Computed values

When ordered Ag2Te0.5Se0.5 in Amm2, No. 38 is calculated with r2SCAN, the nearest-neighbour bond length d(Ag–Se) is 2.76 Å and the nearest-neighbour bond length d(Ag–Te) is 2.89 Å.
We ran r2SCAN on SrAg2GeO4 in I222, No. 23 and found that its formation energy is -1.55 eV/atom.
We ran r2SCAN+U on Ca2CoAlO5 in P1 and found that its m*h,b is 0.54 m_e, its hole effective mass at 5° from the c* axis is 3.5 m_e and its hole effective mass at 5° from the a axis is 6.6 m_e.
When La2CoPt3Ge4 in P-4m2, No. 115 is calculated with r2SCAN, the density of states at the Fermi level with spin-orbit coupling is 0.44 per eV per atom.
When FeCo2B in Pnma, No. 62 is calculated with r2SCAN, the B-site Vzz is 0.37 ×10²¹ V/m², the asymmetry parameter η of the B EFG tensor is 0.34, the modulus of the boron nuclear quadrupole coupling e²Qq/h is 0.364 MHz and the maximum boron nuclear quadrupole resonance (NQR) frequency is 0.185 MHz.
When HgNpGeI6 in P312 is calculated with r2SCAN+rVV10, the nearest-neighbour bond length d(Ge–I) is 2.99 Å, the nearest-neighbour bond length d(Np–I) is 3.01 Å and the nearest-neighbour bond length d(Hg–I) is 3.49 Å.
When URh6Pb in P4/mmm, No. 123 is calculated with r2SCAN, the interband imaginary permittivity ε″ at 3 eV is 23 and the interband imaginary permittivity ε″ at 5 eV is 9.4.
When Ca6Pd2Au in Immm, No. 71 is calculated with r2SCAN, the electron occupation of the 4d subshell per palladium atom is 9.7, the Pd 4d-band center vs. EF (occupied states) is -3.04 eV, the electron occupation of the 5d subshell per gold atom is 9.9 and the Au 5d-band center vs. EF (occupied states) is -4.45 eV.
We ran r2SCAN on Y3MgCu2AgIn2 in Amm2, No. 38 and found that its interband imaginary permittivity ε″ at 3 eV is 12 and its interband imaginary permittivity ε″ at 5 eV is 6.9.
We ran r2SCAN on Rb2CrH5 in P4/mmm, No. 123 and found that its electron occupation of the 4p subshell per rubidium atom is 6.0, its normalized first moment of the occupied Rb 4p projected density of states about the VBM is -9.94 eV, its electron occupation of the 3d subshell per chromium atom is 4.8, its normalized first moment of the occupied Cr 3d projected density of states about the VBM is -0.64 eV, its electron occupation of the 1s subshell per hydrogen atom is 1.4 and its normalized first moment of the occupied H 1s projected density of states about the VBM is -1.43 eV.
Experiment gives In2O3 (Ia-3) a refractive index of 2.1 and an electronic permittivity of 3.95. We ran r2SCAN shifted to the HSE06 gap on In2O3 in P6_3/mmc, No. 194 and found that its long-wavelength refractive index is 2.02, its high-frequency dielectric constant is 4.07, its refractive index at 589 nm is 2.11, its zero-frequency electronic birefringence Δn(0) is 0.036, its Δn at 589 nm is 0.006 and its direct absorption onset at α = 1 μm⁻¹ is 2.68 eV.
When La2Pt4GeP3 in P-4m2, No. 115 is calculated with r2SCAN, the interband imaginary permittivity ε″ at 3 eV is 12 and the interband imaginary permittivity ε″ at 5 eV is 8.9.